Simulation summary

* TiSeS (P-3m1): r²SCAN+rVV10 magnetization M 0.0 μB/atom
* Ag<sub>2</sub>CuPO<sub>4</sub> (P1): HSE magnetization M 0.0 μB/atom
* Fe<sub>2</sub>Al<sub>3</sub>Si (Fd-3m): r²SCAN magnetization M 0.0 μB/atom
* CsRbNi<sub>15</sub>In<sub>13</sub>Sb<sub>4</sub> (R3m): r²SCAN+rVV10 magnetization M 0.0 μB/atom
* IrP<sub>2</sub>O<sub>6</sub> (C2/c): r²SCAN+rVV10 magnetization M 0.0 μB/atom
* In2Ta3S6 (P321): r²SCAN magnetization M 0.0 μB/atom
* Y2Zn (Pnma): r²SCAN magnetization M 0.0 μB/atom
* SrLa<sub>2</sub>W<sub>2</sub>ReN<sub>9</sub> (P-1): r²SCAN magnetization M 0.0 μB/atom
* Li2Sr4BiAsTe2 (Pmmn): r²SCAN+rVV10 magnetization M 0.0 μB/atom
* BaCu<sub>2</sub>TiS<sub>4</sub> (P3<sub>1</sub>21): HSE magnetization M 0.0 μB/atom
* Cd<sub>2</sub>Al<sub>4</sub>Cr<sub>3</sub>Te<sub>12</sub> (C2/m): r²SCAN+rVV10 (remark: the magnetic order is undecided) magnetization M 0.5 μB/atom
* Mg<sub>3</sub>Ge<sub>2</sub>Te<sub>2</sub> (P-3m1): r²SCAN+rVV10 magnetization M 0.0 μB/atom
* Ba<sub>3</sub>Ca<sub>4</sub>Ge<sub>13</sub> (P2<sub>1</sub>/m): r²SCAN magnetization M 0.0 μB/atom
* TmAgS<sub>2</sub> (Pnma): r²SCAN (remark: 4f moments left out) magnetization M 0.0 μB/atom
* In<sub>2</sub>AlAs<sub>3</sub> (Cc): r²SCAN+rVV10 magnetization M 0.0 μB/atom
* Sc<sub>3</sub>ZrP<sub>4</sub> (C2/m): r²SCAN magnetization M 0.0 μB/atom
* Li<sub>2</sub>Bi<sub>4</sub>I (R-3m): r²SCAN+rVV10 magnetization M 0.0 μB/atom
* Sc<sub>4</sub>Zr<sub>3</sub>O<sub>12</sub> (R3): HSE magnetization M 0.0 μB/atom
* CsNi<sub>2</sub>Te<sub>3</sub> (R-3m): r²SCAN+rVV10 magnetization M 0.0 μB/atom
* PaSnGe (Cmcm): r²SCAN magnetization M 0.0 μB/atom
* Hf2N2Po (P21/c): r²SCAN magnetization M 0.0 μB/atom
* In<sub>34</sub>WN<sub>36</sub> (P3): r²SCAN magnetization M 0.0 μB/atom
* Li<sub>2</sub>SrCdAs<sub>2</sub> (P3m1): r²SCAN+rVV10 magnetization M 0.0 μB/atom
* Sr2ScGaSiO3 (P4/nmm): r²SCAN+rVV10 magnetization M 0.0 μB/atom
* SnSbTeSI (R-3m): r²SCAN+rVV10 magnetization M 0.0 μB/atom
* MgZn<sub>3</sub>AlAsS<sub>4</sub> (P1): r²SCAN magnetization M 0.0 μB/atom
* MnIrSn (F-43m): r²SCAN magnetization M 0.0 μB/atom
* Ca(O<sub>2</sub>)<sub>2</sub> (I4/mmm): r²SCAN magnetization M 0.4 μB/atom
* CaZr<sub>8</sub>Mo<sub>4</sub>Sn<sub>3</sub>B<sub>20</sub> (P-31m): r²SCAN magnetization M 0.0 μB/atom
* Sc<sub>4</sub>CO<sub>3</sub> (I4/mmm): r²SCAN magnetization M 0.0 μB/atom
* Ra<sub>24</sub>Ba<sub>4</sub>In<sub>24</sub>OSe<sub>19</sub> (Cm): r²SCAN+rVV10 magnetization M 0.0 μB/atom
* Ti<sub>13</sub>Nb<sub>2</sub>Al<sub>3</sub>Sb<sub>9</sub> (P6<sub>3</sub>/mcm): r²SCAN magnetization M 0.0 μB/atom